r2SCAN molecular dynamics run on silicon (100) (clean p(2×2) buckled-dimer starting surface, added chlorine coverage 10.2 nm⁻²), one impact of a neutral 15 eV Ar atom, along the surface normal, aimed 0.1 Å off the outermost atom (Cl), line of flight 0.10 Å from Cl located 1.0 Å above the top and 1.68 Å from Si at the top, substrate at 0 K (remark: one trajectory, not a mean) finished: kinetic energy of the atoms that stay (at the run's end, after 638 fs) = 2.96 eV, gain in potential energy (at the run's end, after 638 fs) = 6.86 eV, energy carried off by the damping that stands for the surrounding solid (at the run's end, after 638 fs) = 5.01 eV
r2SCAN with HSE06 band edges run on ceria (CeO2) (space group Fm-3m), Pt on Ce's site, with the pure elements as reservoirs (remark: not checked against measurements) finished: formation energy with Fermi level in mid gap = 11.57 eV, most stable charge with Fermi level in mid gap = 0.00 e
LDA run on bilayer of H-MoSeTe (Te-Mo-Se from the bottom) on H-MoSeTe (Se-Mo-Te from the bottom) sliding from AbA BcB to AbA CaC stacking, registry given bottom first, anions in caps (remark: not checked against measurements; the LDA lacks long-range dispersion) finished: interlayer binding energy = 12.31 meV/Å²
LAK on r2SCAN geometries run on amorphous In-Ga-Zn oxide (In:Ga:Zn = 3:2:1), O atom (bonded to 2 In, 1 Ga and 1 Zn; 3.83 Å from the defect) at an O vacancy (charge +2; the missing O was bonded to 1 In, 1 Ga and 2 Zn; nearest metals Ga at 2.3 Å, Zn at 2.3 Å, Zn at 2.5 Å, In at 2.6 Å and Zn at 3.1 Å) (remark: such values missed their lab check; a learned potential made the glass) finished: quadrupole coupling C_Q of ¹⁷O = 1.99 MHz
harmonic transition-state theory on RPBE//rev-vdW-DF2 run on *AlCl₃ + *NiCl₂ → *AlCl₄ + *NiCl on Al-terminated Ni₂Al₃(101̄1) finished: log10 of the forward rate constant in s⁻¹ (200 °C, per site at unit coverages) = -1.9, log10 of the forward rate constant in s⁻¹ (300 °C, per site at unit coverages) = 0.6, log10 of the forward rate constant in s⁻¹ (400 °C, per site at unit coverages) = 2.3, log10 of the backward rate constant in s⁻¹ (300 °C, per site at unit coverages) = 6.5
ωB97X-D3(BJ) run on gaseous Ge(MeCp)2⁺, doublet, rearranged, cation of: bis(methylcyclopentadienyl)germanium finished: zero-point energy = 6.050 eV
r2SCAN+rVV10 run on single V atom on freestanding 1H-MoSe₂ monolayer with two adjacent Se column vacancies (four Se atoms missing), adatom at its adsorption site, supercell with 77 sheet atoms finished: highest filled level relative to the vacuum (on the atom's side) = -5.19 eV, lowest empty level relative to the vacuum (on the atom's side) = -4.73 eV
ωB97X-D3(BJ) run on reactant complex of the gas-phase oxidative addition Rh(Me-amd)(CO) + CH3CH2I → Rh(Me-amd)(C2H5)I(CO), singlet; Me-amd: N,N'-dimethylacetamidinate finished: C-I distance (bond that the reaction breaks) = 2.14 Å, C-I Mayer bond order (bond that the reaction breaks) = 0.99, Rh-C distance (bond that the reaction forms) = 3.59 Å, Rh-C Mayer bond order (bond that the reaction forms) = 0.00, Rh-I distance (bond that the reaction forms) = 2.59 Å, Rh-I Mayer bond order (bond that the reaction forms) = 0.58
r²SCAN run on Ta (space group Im3̄m), Cr interstitial (Crᵢ) (remark: not checked against measurements) finished: solution energy (against bulk Cr) = 3.75 eV
PBE0-D3(BJ)//ωB97X-D3(BJ) run on gas-phase ligand exchange Ta((CH3)3CN)(N(CH3)2)3 + BCl3 → Ta((CH3)3CN)(N(CH3)2)2Cl + BCl2N(CH3)2 (remark: not checked against measurements) finished: reaction enthalpy at 298 K = -160.5 kJ/mol
rev-vdW-DF2 run on elementary step SiH₂I₂* → SiHI₂* + H* on CoSi(100) (Co/Si termination, Cl precoverage 8.5 nm⁻²), supercell area of 1.17 nm² (remark: not checked against measurements; the surface itself rearranges; it may split as it lands; the layer rearranges into a higher form than its reference, and a lower one may exist) finished: reaction energy (each species adsorbed separately) = 1.19 eV
r2SCAN ΔSCF on r2SCAN+rVV10 geometries run on non-crystalline HfO₂ carrying 6.7 OH per nm² of surface, surface O atom (bonded to Hf, and to W of the adsorbate; 0.1 Å above the adsorbate-free surface's top heavy atom) beside reacted WCl6 (split into Cl5W (on Hf and O) and Cl (on Hf)), areal coverage of 0.84 per square nanometer (remark: its lab check passed, but had no case like this; one small patch, and a learned potential made the glass; other products may be lower; less sure, as electrons probably drifted into a level that the hole pulls down) finished: core-level O 1s binding energy (from the vacuum level of the adsorbate-free surface, calibrated to one measured line) = 536.31 eV, core-level O 1s binding-energy shift (relative to the substrate's own line) = 1.96 eV, final-state (screening) part of the O 1s shift (relative to the substrate's own line) = -0.41 eV
r²SCAN run on TaSi₂ (space group P6₂22), Cr solute, element-rich limits at μ_i = μ_i(pure element) or where a vacancy formation energy reaches zero, other compounds neglected (remark: not checked against measurements; this route is in doubt) finished: equilibrium activation energy of diffusion as an interstitial, from its most stable site (Ta-rich) = 4.25 eV, equilibrium activation energy of diffusion as an interstitial, from its most stable site (Si-rich) = 5.16 eV
r²SCAN run on initially adsorbate-free Al(110) slab with Br added at an areal density of 8.9 nm⁻², recoil ejection of AlBr2 from the surface, center-of-mass impulse on AlBr₂ along the outward normal, with its Al atom 1.16 Å below the highest atom and 2 Al-Br bonds to the substrate, cell area 0.90 nm², T = 0 K (remark: this method missed its lab check on differences between elements' cohesive energies) finished: frozen-atom removal energy (to take neutral AlBr2 far away with every atom frozen) = 2.82 eV
r2SCAN+rVV10 run on Hf₀.₂₅Zr₀.₇₅O₂ with the monoclinic P21/c structure and 6.25% cationic substitution by Ti, σ = 0, single SQS configuration, Zr₂₃Hf₇Ti₂O₆₄ (remark: not checked against measurements) finished: mean optical permittivity = 4.93
PBEsol on HSE06 geometries run on rutile SnO₂ (space group P4₂/mnm), Mn on the Sn site (Mn_Sn), charge 0, spin 3/2, about D2h symmetry, nucleus: Sn with 6 O at 2.05 to 2.08 Å, 3.15 Å from the atom with the most spin, mean of 2 alike (remark: the isotropic part lacks core polarization) finished: isotropic ¹¹⁹Sn hyperfine coupling a = -135 MHz, axial ¹¹⁹Sn hyperfine coupling b (A∥ = a + 2b) = -3.58 MHz
r2SCAN + T-matrix and Boltzmann transport run on zinc blende SiC, Li on the C site (Li_C), defect charge +1, 2S = 2, off-center Li (vacancy-interstitial-like geometry), phonon-carrier scattering not included (remark: this method missed its lab check on dopants that give free carriers; the defect's scattering is probably a little low; leaves out scattering by the defect's spin or reorientation; may not be converged in the phonon mesh; rough, as a distortion around the defect is nearly unstable) finished: threshold defect concentration (lowering the lattice thermal conductivity at 300 K by 10%) = 1e+18 cm⁻³, threshold defect concentration (lowering the lattice thermal conductivity at 300 K by 50%) = 1.6e+19 cm⁻³
r2SCAN+rVV10 run on a bilayer of GaSe-type GaInS2 (S-Ga-In-S from the bottom) on SnS2 with its upper layer shifted 5/12 of the cell's long diagonal from AbC CaaC stacking, sites lettered from the bottom, anions in capitals, strained to a common lattice, AbC AbbA is at 1/3 (remark: not checked against measurements) finished: energy relative to AbC AbbA stacking = 9.11 meV per unit cell, interlayer spacing between the facing atomic planes = 3.156 Å, electrostatic potential step (vacuum above minus below) = -403.5 mV
PBEsol on HSE06 geometries run on wurtzite GaN (space group P63mc), Cd on Ga's site next to a vacancy of N, charge +1, spin 1/2, about Cs symmetry, nucleus: Ga with 4 N at 1.89 to 1.96 Å, 3.18 Å from the atom with the most spin (remark: this charge is never the stable one) finished: net spin on the atom (in its Voronoi cell) = 0.002 electrons
PW6B95-D3(BJ)//ωB97X-D3(BJ) run on the reactant complex of the gas-phase abstraction Al(C2H5)3 + O → Al(C2H4)(C2H5)2 + OH, triplet (remark: not checked against measurements) finished: enthalpy at 298 K relative to the separated reactants = -207.6 kJ/mol
r²SCAN run on amorphous In-Ga-Zn-O (In:Ga:Zn = 1:4:1), O atom (bonded to 1 In and 2 Ga; 3.20 Å from the defect) at interstitial H (charge -1; as a hydroxyl; nearest metals Ga at 2.4 Å, In at 2.4 Å, Ga at 2.5 Å, Zn at 2.6 Å and Ga at 2.7 Å) (remark: such values missed their lab check; a learned potential made the glass; metals trap two of the electrons, and in HSE06 such forms are almost never as stable as charge +1) finished: quadrupole coupling C_Q of ¹⁷O = 6.39 MHz, field-gradient asymmetry η = 0.78
DD-RSH-CAM run on SnZn₂O₄ (space group P4₁22), As on the Sn site (As_Sn) finished: distance from the As atom to its nearest neighbour, O (charge +1) = 1.81 Å, displacement of the As atom from the lattice site (charge +1) = 0.04 Å, distance from the As atom to its nearest neighbour, O (charge -1) = 1.79 Å, displacement of the As atom from the lattice site (charge -1) = 0.22 Å
r²SCAN run on amorphous In-Ga-Zn oxide (In:Ga:Zn = 2:1:3), O atom (bonded to 1 In, 1 Ga and 2 Zn; 3.16 Å from the defect) at an O vacancy holding one H (charge +1; as H on metal; the missing O was bonded to 2 In and 1 Ga; nearest metals In at 2.1 Å, In at 2.3 Å, Ga at 2.7 Å, Zn at 3.0 Å and Ga at 3.2 Å) (remark: such values missed their lab check; a learned potential made the glass; includes a lasting rearrangement of the glass; the sign means little, as η is near 1) finished: quadrupole coupling C_Q of ¹⁷O = 2.65 MHz, field-gradient asymmetry η = 0.95
r²SCAN run on a Ga vacancy near the interface of pseudomorphic Al0.5Ga0.5N on GaN(0001), 1.6 Å into the GaN from interface 2, the N face, (000-1), of GaN against Al0.5Ga0.5N, at a site bonded to 4 N (remark: one site in one model; the defect moves or rebonds away from this site; not converged with the cell's size; the same calculation in HSE06 missed its lab check) finished: effective correlation energy U (charge +3) = 0.90 eV